{"formula": "orthorhombic ordered SnS0.6Se0.4", "sg": "Imm2", "case": "at the lattice parameters of Pb5S3Se2", "xc": "GGA-PBE", "average nearest-neighbor distance ⟨dNN⟩ [Å]": 2.733, "⟨dNN⟩ (Sn site, 6-fold coordination) [Å]": 3.050}
{"formula": "HfTi2VO8", "sg": "Cmmm", "case": "+1.6% biaxial strain in the (010) plane, other dimensions held", "xc": "LDA", "average nearest-neighbor distance ⟨dNN⟩ [Å]": 1.944, "distance from vanadium to the closest atom in its first coordination shell [Å]": 1.909, "maximum first-shell bond length around vanadium [Å]": 1.964}
{"formula": "Ba2YNbO6", "sg": "Fm-3m", "case": "+1.5% uniaxial strain along [111], other dimensions held", "xc": "GGA-PBE", "average nearest-neighbor distance ⟨dNN⟩ [Å]": 2.238, "distance from yttrium to the closest atom in its first coordination shell [Å]": 2.259, "maximum first-shell bond length around yttrium [Å]": 2.259}
{"formula": "hexagonal CaCdSn", "sg": "P-62m", "case": "under +2.25% shear between [11-20] and [1-100]", "xc": "LDA", "average nearest-neighbor distance ⟨dNN⟩ [Å]": 2.956, "distance from tin to the closest atom in its first coordination shell [Å]": 2.827, "maximum first-shell bond length around tin [Å]": 3.194}
{"formula": "TaCoNiSi2", "sg": "I-4m2", "case": "on the lattice of HfCoNiSi2", "xc": "GGA-PBEsol", "average nearest-neighbor distance ⟨dNN⟩ [Å]": 2.357, "⟨dNN⟩ (Ta site, 16-fold coordination) [Å]": 2.940}
{"formula": "tetragonal PdAgCu2", "sg": "P4/mmm", "case": "at the lattice parameters of AuAgCu2", "xc": "GGA-PBEsol", "average nearest-neighbor distance ⟨dNN⟩ [Å]": 2.673, "⟨dNN⟩ (Pd site, 12-fold coordination) [Å]": 2.718}
{"formula": "rhombohedral ReSSe", "sg": "R3m", "case": "at the lattice parameters of WSSe", "xc": "PBE+D3(BJ)", "average nearest-neighbor distance ⟨dNN⟩ [Å]": 2.438, "⟨dNN⟩ (Re site, 6-fold coordination) [Å]": 2.471}
{"formula": "orthorhombic Fe3Co", "sg": "Cmmm", "case": "ε = +3% along [010], all other strain components zero", "xc": "GGA-PBE", "average nearest-neighbor distance ⟨dNN⟩ [Å]": 2.455, "distance from iron to the closest atom in its first coordination shell [Å]": 2.448, "maximum first-shell bond length around iron [Å]": 2.514}
{"formula": "monoclinic InGa5PAs5", "sg": "Cm", "case": "+3% (010) biaxial strain, out-of-plane dimension fixed", "xc": "GGA-PBE", "average nearest-neighbor distance ⟨dNN⟩ [Å]": 2.522, "distance from phosphorus to the closest atom in its first coordination shell [Å]": 2.464, "maximum first-shell bond length around phosphorus [Å]": 2.623}
{"formula": "ZrSnS4", "case": "sheet", "xc": "GGA-PBE", "average nearest-neighbor distance ⟨dNN⟩ [Å]": 2.571, "out-of-plane distance between the outermost atoms [Å]": 2.931, "cell length a [Å]": 3.678, "lattice parameter b [Å]": 6.477, "⟨dNN⟩ (Zr site, 6-fold coordination) [Å]": 2.590}
{"formula": "monoclinic H2MnO2", "sg": "C2/m", "case": "ε = +2% along [100], all other strain components zero", "xc": "rev-vdW-DF2", "average nearest-neighbor distance ⟨dNN⟩ [Å]": 1.223, "distance from hydrogen to the closest atom in its first coordination shell [Å]": 0.980, "maximum first-shell bond length around hydrogen [Å]": 0.980}
{"formula": "rhombohedral RuNi", "sg": "R-3m", "case": "+3% (0001) biaxial strain, out-of-plane dimension fixed", "xc": "r²SCAN", "average nearest-neighbor distance ⟨dNN⟩ [Å]": 2.594, "distance from ruthenium to the closest atom in its first coordination shell [Å]": 2.594, "maximum first-shell bond length around ruthenium [Å]": 2.679}
{"formula": "silver (Ag)", "xc": "GGA-PBE", "remark": "doubtful", "average nearest-neighbor distance ⟨dNN⟩ [Å]": 2.932, "⟨dNN⟩ (Ag site, 12-fold coordination) [Å]": 2.932}
{"formula": "clinopyroxene magnesium metagermanate", "sg": "C2/c", "xc": "GGA-PBEsol", "remark": "doubtful", "average nearest-neighbor distance ⟨dNN⟩ [Å]": 1.805, "distance from germanium to the closest atom in its first coordination shell [Å]": 1.714}
{"formula": "cubic VAl3N", "sg": "Pm-3m", "case": "at the lattice parameters of VFe3N", "xc": "GGA-PBE", "average nearest-neighbor distance ⟨dNN⟩ [Å]": 2.037, "⟨dNN⟩ (Al site, 2-fold coordination) [Å]": 1.881}
{"formula": "rhombohedral lithium gallium telluride (LiGaTe2)", "sg": "R3m", "case": "at the lattice parameters of LiInTe2", "xc": "GGA-PBE", "average nearest-neighbor distance ⟨dNN⟩ [Å]": 2.678, "⟨dNN⟩ (Ga site, 4-fold coordination) [Å]": 2.798}
{"formula": "InGaS3", "sg": "R3c", "case": "+3% biaxial strain in the (0001) plane, other dimensions held", "xc": "r²SCAN", "average nearest-neighbor distance ⟨dNN⟩ [Å]": 2.430, "distance from gallium to the closest atom in its first coordination shell [Å]": 2.381, "maximum first-shell bond length around gallium [Å]": 2.781}
{"formula": "monoclinic HfSSe", "sg": "C2/m", "case": "under +0.75% shear between [010] and [001]", "xc": "PBE+D3(BJ)", "average nearest-neighbor distance ⟨dNN⟩ [Å]": 2.577, "distance from hafnium to the closest atom in its first coordination shell [Å]": 2.537, "maximum first-shell bond length around hafnium [Å]": 2.663}
{"formula": "PdMn", "sg": "Pm-3m", "case": "on the lattice of HgMn", "xc": "GGA-PBEsol", "average nearest-neighbor distance ⟨dNN⟩ [Å]": 2.802, "⟨dNN⟩ (Pd site, 8-fold coordination) [Å]": 2.802}
{"formula": "NaLaTi2O6", "sg": "I-42m", "case": "+3% shear strain between [110] and [001]", "xc": "GGA-PBEsol", "average nearest-neighbor distance ⟨dNN⟩ [Å]": 2.029, "distance from oxygen to the closest atom in its first coordination shell [Å]": 1.901, "maximum first-shell bond length around oxygen [Å]": 1.993}
{"formula": "HfSnS2Se2", "case": "sheet, at the lattice parameters of TiSnS2Se2", "xc": "GGA-PBEsol", "average nearest-neighbor distance ⟨dNN⟩ [Å]": 2.576, "out-of-plane distance between the outermost atoms [Å]": 3.324, "⟨dNN⟩ (Hf site, 6-fold coordination) [Å]": 2.572}
{"formula": "hexagonal cesium cadmium bromide (CsCdBr3)", "sg": "P63/mmc", "case": "ε = +2% along [11-20], all other strain components zero", "xc": "GGA-PBE", "average nearest-neighbor distance ⟨dNN⟩ [Å]": 3.046, "distance from cadmium to the closest atom in its first coordination shell [Å]": 2.814, "maximum first-shell bond length around cadmium [Å]": 2.822}
{"formula": "monoclinic RuCo3", "sg": "C2/m", "case": "at the lattice parameters of FeCo3", "xc": "GGA-PBE", "average nearest-neighbor distance ⟨dNN⟩ [Å]": 2.470, "⟨dNN⟩ (Ru site, 12-fold coordination) [Å]": 2.513}
{"formula": "hexagonal Hf2VNbN4", "sg": "P-6m2", "case": "at the lattice parameters of Hf2TaNbN4", "xc": "r²SCAN", "average nearest-neighbor distance ⟨dNN⟩ [Å]": 2.213, "⟨dNN⟩ (V site, 6-fold coordination) [Å]": 2.166}